{"compound": "rhombohedral molybdenum(IV) sulfide", "system": "potassium replacing molybdenum", "method": "r2SCAN+rVV10", "remark": "this charge state isn't settled", "shortest K–S separation, defect charge -1 [Å]": 2.68, "displacement of K from the lattice site in charge state -1 [Å]": 0.11}